Simulation summary

Task: estimate the DFT (r2SCAN) result for In4SOTe4 in Imm2 (remark: doubtful: the cell and its end members may not have kept one structure).
Answer: ΔH_mix relative to In2STe2 (I41md) and In2OTe2 (I41md) 0.812 meV/atom